Computed values

tetragonal Al3Cu4 (#139), uniaxial strain ε = +0.5% along [001]
functional: r2SCAN
average Poisson strain: -0.204 %

tetragonal Mo3Cr2 (#123), uniaxial strain ε = +1.2% along [001]
functional: r2SCAN
average Poisson strain: -0.317 %

tetragonal Ca2Ir4InGe3 (#115), uniaxial strain ε = -2.4% along [001]
functional: r2SCAN
average Poisson strain: 1.009 %

rhombohedral FeCoPt5 (#160), uniaxial strain ε = +0.5% along [0001]
functional: PBEsol
average Poisson strain: -0.129 %

anti-CdI2-type Ti2O (#164), uniaxial strain ε = -0.5% along [0001]
functional: r2SCAN
average Poisson strain: 0.124 %

tetragonal Hf2N (#141), uniaxial strain ε = +2.4% along [110]
functional: r2SCAN
average Poisson strain: -0.756 %

trigonal Sr2MgH6 (#164), uniaxial strain ε = +1% along [11-20]
functional: HSE06
average Poisson strain: -0.165 %

tetragonal RhCo3Al4 (#123), uniaxial strain ε = +0.75% along [001]
functional: r2SCAN
average Poisson strain: -0.201 %

Mn2FeCoC4 (I-4), -3.6% uniaxial strain along [001]
functional: PBEsol
average Poisson strain: 1.453 %

CrPt7 (I4/mmm), +1.5% uniaxial strain along [001]
functional: r2SCAN
average Poisson strain: -0.530 %

trigonal NiTi (#147), uniaxial strain ε = +0.5% along [0001]
functional: r2SCAN
average Poisson strain: -0.187 %

rhombohedral IrTe6Br3 (#167), uniaxial strain ε = +1.5% along [0001]
functional: r2SCAN+rVV10
average Poisson strain: -0.401 %

trigonal ordered W0.5Mo0.5S1.25Te0.75 (#156), uniaxial strain ε = -1.6% along [11-20]
functional: r2SCAN+D3(BJ)
average Poisson strain: 0.290 %

3R-NbS2 (R3m), +1% uniaxial strain along [11-20]
functional: r2SCAN+D3(BJ)
average Poisson strain: -0.234 %

SmCo3B2 (P6/mmm), -1.2% uniaxial strain along [0001]
functional: PBEsol
average Poisson strain: 0.516 %

tetragonal ordered CdS0.8Se0.2 (#87), uniaxial strain ε = -2% along [001]
functional: r2SCAN
average Poisson strain: 0.599 %